Simulation summary

- isolated Au adatom on clean β-Mo2N(001): transition-state theory on rev-vdW-DF2 (remark: the same calculation in r2SCAN+rVV10 missed its lab check on barriers) k_hop,2 per path, second-easiest direction (T = 25 °C) 6.9e-05 s⁻¹, k_hop,2 per path, second-easiest direction (T = 100 °C) 0.15 s⁻¹, k_hop,2 per path, second-easiest direction (T = 250 °C) 1000 s⁻¹, k_hop,2 per path, second-easiest direction (T = 400 °C) 130000 s⁻¹
- a single Ti adatom on Cu(110): transition-state theory on r²SCAN+rVV10 (remark: this method missed its lab check on barriers; the adatom is metastable, as it's lower once it enters or rearranges the surface) k_hop,2 per path, second-easiest direction (T = 25 °C) 2.4e-13 s⁻¹, k_hop,2 per path, second-easiest direction (T = 100 °C) 2.9e-08 s⁻¹, k_hop,2 per path, second-easiest direction (T = 250 °C) 0.018 s⁻¹, k_hop,2 per path, second-easiest direction (T = 400 °C) 30 s⁻¹
- single manganese adatom on a bare GaN(10-10) surface: transition-state theory on PBEsol (remark: the same calculation in r2SCAN+rVV10 missed its lab check on barriers; a lower route may have been missed; the prefactor is assumed, and may be tenfold off) k_hop,2 per path, second-easiest direction (T = 25 °C) 3.3e-13 s⁻¹, k_hop,2 per path, second-easiest direction (T = 100 °C) 5e-08 s⁻¹, k_hop,2 per path, second-easiest direction (T = 250 °C) 0.043 s⁻¹, k_hop,2 per path, second-easiest direction (T = 400 °C) 90 s⁻¹